Calculated properties

hydroxylated α-cristobalite SiO2(101) with 4.9 single silanols per nm², reaction O-Mo(NtBu)2(NMe2)* + H → O-Mo(NtBu)2* + HNMe2 (ligand's removal by a hydrogen atom; following O-H* + Mo(NtBu)2(NMe2)2 → O-Mo(NtBu)2(NMe2)* + HNMe2; the grafted Mo is bonded to one O of the surface), lateral cell area of 1.63 nm²
functional: transition-state theory on HSE06-D3(BJ)//r²SCAN+rVV10
remark: not checked against measurements; the surface has already gained unpaired spins
log10 of the rate constant in s⁻¹ from the adsorbed state at 100 °C: 9.6
log10 of the rate constant in s⁻¹ from the adsorbed state at 200 °C: 10.4
log10 of the rate constant in s⁻¹ from the adsorbed state at 300 °C: 10.8
log10 of the rate constant in s⁻¹ from the adsorbed state at 400 °C: 11.2

Cd1 Ti2 in I4/mmm, structure optimized with r2SCAN
functional: r²SCAN + Boltzmann transport with a constant mean free path
remark: not checked against measurements
transverse orbital magnetoresistance Δρ/ρ at Bλ = 100 T nm (averaged over three axes): 1.4 %
transverse orbital magnetoresistance Δρ/ρ at Bλ = 1000 T nm (averaged over three axes): 51 %
relative resistivity change from orbital motion in a longitudinal magnetic field, averaged over three axes at Bℓ = 100 T nm: 0.58 %
relative resistivity change from orbital motion in a longitudinal magnetic field, averaged over three axes at Bℓ = 1000 T nm: 17 %

amorphous Si3N4 with 4.3×10¹⁴ cm⁻² NH2 and 4.3×10¹⁴ cm⁻² NH, reaction N-H* + AlEt3 → N-AlEt2* + C2H6 (AlEt3 = triethylaluminium), 1.16 nm² supercell, gas pressure 10 Pa
functional: transition-state theory on rev-vdW-DF2//r²SCAN+rVV10
remark: this method missed its lab check on sticking probabilities; its edge-sharing tetrahedra may be unusually reactive; one patch of a glass that a learned potential made; the slab has a lower form
log10(net TOF / s⁻¹) at 150 °C, without competing reactions: 2.2
log10(net TOF / s⁻¹) at 250 °C, without competing reactions: 3.4
log10(net TOF / s⁻¹) at 350 °C, without competing reactions: 2.4
log10(net TOF / s⁻¹) at 450 °C, without competing reactions: 1.7

uncoated TiN(100) substrate, ordered monolayer of the phosphonic acid C4H11O3P (R-PO(OH)2 → RPO3H* + ½ H2, R = butyl), surface density 4.48 molecules per nm², 2 in each cell
functional: rev-vdW-DF2
remark: this kind of calculation missed its lab check
SAM thickness (uncoated surface's top atom to molecules' top atom, H atoms excluded): 7.3 Å

F-doped Σ3 (111)[1-10] symmetric tilt grain boundary of fcc Cu, 1 solute atom per 0.66 nm²
functional: PBEsol
remark: only its sign in r2SCAN was checked against measurements
Δ(2γ_int) per solute atom in the Rice-Wang model, solute at its most stable site on either fracture surface (negative = embrittling): -2.49 eV

gas-phase reaction BClI2⁻ → BClI⁻ + I
functional: ωB97M-V//ωB97X-D3(BJ)
remark: not checked against measurements
D(0 K): 2.61 eV

reaction WCl5(g) + 9/2 SiH4(g) → WSi2(s) + 5/2 SiCl2(g) + 9 H2(g)
functional: r²SCAN+rVV10//rev-vdW-DF2
remark: this method missed its lab check, putting depositions too far uphill
electronic reaction energy ΔE_r: -0.38 eV
reaction free energy at 200 °C with each gas at 1 bar: -4.07 eV
reaction free energy at 300 °C with each gas at 1 bar: -4.76 eV
reaction free energy at 400 °C with each gas at 1 bar: -5.47 eV

the Σ43 (556)[1-10] symmetric tilt grain boundary in bcc W
functional: r²SCAN
radius of the largest sphere that contains no nucleus: 2.18 Å

C in Fd-3m, 30° Shockley partial, Burgers vector 1/6⟨112⟩, line along ⟨110⟩, glide plane (111), core structure: glide set, with its core atoms paired along the line, dipole array with cores 11 Å apart
functional: r²SCAN
remark: not checked against measurements
smallest C-C bond distance in the core region: 1.47 Å
largest C–C bond distance in the core region: 1.71 Å

the reaction Ru(dmpd)* + H* → Ru* + Hdmpd* on Ru(10-11), Hdmpd: 2,4-dimethyl-1,3-pentadiene, dmpd: 2,4-dimethylpentadienyl
functional: optB88-vdW//rev-vdW-DF2
remark: the same calculation in rev-vdW-DF2 missed its lab check; close to its periodic image, so may depend on the cell's size; the saddle is only one stage's, and another may be higher; DFT didn't follow the whole path; an earlier saddle may be higher
activation energy relative to the separately adsorbed reactants: 1.50 eV

amorphous InGaZnO4 with a surface OH density of 6.9 nm⁻², surface Ga atom (bonded to 3 O, and to O of the adsorbate; 1.3 Å below the adsorbate-free surface's top heavy atom) beside intact adsorbed CO2, surface concentration Γ = 0.86 nm⁻²
functional: r²SCAN+rVV10
remark: one small patch, and a learned potential made the glass; the surface is metastable, as it has a lower form; at best metastable, as a reacted form is lower; a bond of the surface opens
shortest Ga-O bond distance: 1.80 Å
d_max(Ga–O): 1.90 Å
Ga(surface)-O(adsorbate) bond distance: 1.88 Å

the aqueous equilibrium [Al(OH)(H2O)5]²⁺ ⇌ [Al(OH)2(H2O)3]⁺ + H2O + H⁺
functional: r²SCAN-D4/SMD//B3LYP-D4 with 12 explicit outer waters
remark: the same calculation in ωB97M-V/SMD missed its lab check; the method's mean absolute error on like measurements is 2.6 log units
negative base-10 logarithm of the acid dissociation constant at 25 °C: 5.8

the reactant complex of the gas-phase ligand exchange AlH(CH3)2 + Zn(C2H5)2 → Al(C2H5)(CH3)2 + ZnH(C2H5), singlet
functional: ωB97M-V//ωB97X-D3(BJ)
remark: not checked against measurements
ΔH(298 K) relative to separated reactants: -40.1 kJ mol⁻¹

first transition state in the aqueous cleavage of the Si-C bond of Si(OH)2F-CH3 (a cluster model of a low-k organosilicate) by HF, 3 further explicit waters, etchant at 1 mol/L, associative path; at this point: Si-F forms and H transfer
functional: ωB97M-V/SMD//B3LYP-D4
Si-C WBO (bond to leaving group): 0.79
partial charge on the central Si from IAO population analysis: 1.87 e
IAO-derived partial atomic charge on the C being displaced: -0.94 e
Wiberg index for the partially formed Si-F bond: 0.22

Cu2O(100) with 5.6×10¹⁴ cm⁻² bridging OH (copper native oxide model), inhibitor layer of (dimethylamino)trimethylsilane (bound by SiMe3(NMe2) + H* → SiC3H9* + C2H7N), 1.43 nm² slab cell, inhibitor loading 0.7 molecules/nm²
functional: r²SCAN+rVV10
θ_vdW: 0.23
maximum pinhole diameter: 9.9 Å
mean top-atom height of the adsorbed molecules above the surface: 3.3 Å

unsupported (100) nanosheet comprising 6 cationic layers of orthorhombic Pca21-HfO2, polar axis: c, biaxial strain: +3%, adsorbates: none
functional: r²SCAN+rVV10
remark: not checked against measurements; it may have no barrier to the lower form; only metastable
layer-averaged bond length for cation layer 1 (layer 1 outermost, both faces averaged): 2.039 Å
layer-averaged bond length for cation layer 2 (layer 1 outermost, both faces averaged): 2.100 Å
layer-averaged bond length for cation layer 3 (layer 1 outermost, both faces averaged): 2.131 Å